Simulation summary

Compound; Symmetry; Case; Theory; Result
trigonal Si₃GeSn₂; #156; -1% equibiaxial strain in (0001); r2SCAN meta-GGA; "length of lattice vector a 4.060 Å; cell parameter along the c axis 20.70 Å; ρ 4.432 g/cm3; mean nearest-neighbour (NN) spacing 2.458 Å; shortest Sn–neighbor distance in the first coordination shell 2.533 Å; distance from tin to the furthest atom in its first coordination sphere 2.825 Å"
C4H5Cl3O3; P-1; at 6 GPa; r2SCAN+D3(BJ); me* 2.08 m0